Simulation summary

crystal; space group; case; theory; remark; result
RuNiCuAl; P4mm; -; MACE-MPA-0 (machine-learned potential); -; volume 12.4 Å³/atom
Al₃ScZn₂O₈; Cm; -; MACE-MPA-0 (machine-learned potential); without LO-TO splitting; highest zone-center phonon frequency 848 cm-1
ZnSiS₃; Cc; +1.5% uniaxial deformation along [001]; PBEsol+D3(BJ); -; calculated smallest direct gap 2.538 eV
ZrTiSn2S8; P2/m; -; PBE+D3(BJ); -; density of states within about 0.4 eV of the Fermi level 0.160 states/eV per atom
PtIrSi₂; Pmm2; -; PET-OMat-S (machine-learned potential); without LO-TO splitting; highest zone-center phonon frequency 396 cm-1
ordered Mg₀.₅Cd₀.₅F₂; Cmmm; +3% biaxial strain in (010), no Poisson relaxation; PBE; -; "energy relative to the unstrained cell 15.13 meV/atom; mean in-plane stress, positive in tension 6.043 GPa"
NaOH; Pbcm; -; PBE; -; calculated band gap 3.47 eV
K₂SbNbO₆; Pmm2; -; HSE06@PBE; -; calculated band gap 2.46 eV